Q: What does optB88-vdW give for Sr₃Ag₄Si₂ (space group C2/m) (remark: doubtful: it includes the strain energy of another functional's geometry)?
A: The E_f is -0.39 eV per atom.